DFT results

crystal  case  method  shortest bond from adsorbate N to surface Ru [Å]  N-N bond length within the adsorbate [Å]
N2 on CO-precovered Ru(0001) (9.8 CO/nm²)  1.02 nm² cell  rev-vdW-DF2  2.05  1.11